DFT results

anatase (TiO2) by PBEsol, with HSE06's band energies => hole momentum relaxation time 21 fs, μh along c (tetragonal, trigonal or hexagonal) 31 cm2/V·s, hole mobility along the highest-mobility axis (full matrix elements) 31 cm2/V·s, absolute value of the Seebeck coefficient S at p = 10¹⁸ cm⁻³ (p-type, same model) 610 μV/K, hole DOS effective mass from the HSE06 band structure 4.03 m_0, basal-plane electron mobility (tetragonal, trigonal or hexagonal crystal) 240 cm2/V·s
tetragonal Ga2ZnSiSb4 (I-42m, tetragonal), carriers: both by PBEsol, with HSE06's band energies => hole momentum relaxation time 210 fs, absolute value of the Seebeck coefficient S at p = 10¹⁸ cm⁻³ (p-type, same model) 330 μV/K, relative contribution of acoustic modes to the resistivity of holes, to the nearest 5% 25 %, hole DOS effective mass from the HSE06 band structure 0.30 m_0
rhombohedral K2Ge2O3 (R-3m, rhombohedral), carriers: both by PBEsol, with HSE06's band energies => hole momentum relaxation time 25 fs, absolute value of the Seebeck coefficient S at p = 10¹⁸ cm⁻³ (p-type, same model) 290 μV/K, relative contribution of acoustic modes to the resistivity of holes, to the nearest 5% 0.00 %, hole DOS effective mass from the HSE06 band structure 0.29 m_0, ambipolar mobility 92 cm2/V·s